First-principles data

r²SCAN predicts that Sr2PtAl3 (space group P6_3/mmc) has an interband contribution to ε2 at 0.5 eV of 44, an interband contribution to ε2 at 0.75 eV of 32, an interband contribution to ε2 at 1 eV of 26, an interband contribution to ε2 at 1.25 eV of 20, an interband contribution to ε2 at 1.5 eV of 21 and an interband contribution to ε2 at 2 eV of 17.

r²SCAN predicts that YRh3In2 (space group P-3m1) has an interband contribution to ε2 at 0.5 eV of 55, an interband contribution to ε2 at 0.75 eV of 36, an interband contribution to ε2 at 1 eV of 35, an interband contribution to ε2 at 1.25 eV of 31, an interband contribution to ε2 at 1.5 eV of 24 and an interband contribution to ε2 at 2 eV of 16.

r²SCAN predicts that ZrNb2AlB8 (space group P6/mmm) has an interband contribution to ε2 at 3 eV of 16 and an interband contribution to ε2 at 5 eV of 9.3.

r²SCAN predicts that Hf2NiPtCu2Al2 (space group P-4m2) has an interband contribution to ε2 at 3 eV of 14 and an interband contribution to ε2 at 5 eV of 12.